Simulation summary

* trigonal Pb3SeTe2 (P-3m1, no. 164): HSE06@PBE theoretical direct band gap 1.014 eV
* MgZnO2 (R-3m): GLLB-SC orientationally averaged effective hole mass (harmonic average) 1.403 m₀
* β-LiPb (Pm-3m, no. 221): PBE+D3(BJ) bulk modulus K 39 GPa
* rhombohedral perovskite cesium germanium trichloride: PBE+D3 atomic volume 32 Å³ per atom